Computed values

## gas-phase reaction Li(OAc) → Li + OAc
PBE0-D3(BJ) results
initial-state Li-O bond length for the ligand that is lost: 1.838 Å
cumulative Wiberg-Mayer bond order of the leaving ligand to the remaining fragment: 0.25
QTAIM charge of the leaving ligand in the reactant: -0.92 e
bond snapping energy (electronic, unrelaxed fragments): 501 kJ/mol

## the gas-phase reaction Li(OtBu) → Li + OtBu
PBE0-D3(BJ) results
initial-state Li-O bond length for the ligand that is lost: 1.584 Å
cumulative Wiberg-Mayer bond order of the leaving ligand to the remaining fragment: 0.26
relaxed bond stiffness (inverse compliance) of the bond being cleaved: 258 N/m
QTAIM charge of the leaving ligand in the reactant: -0.91 e
bond snapping energy (electronic, unrelaxed fragments): 366 kJ/mol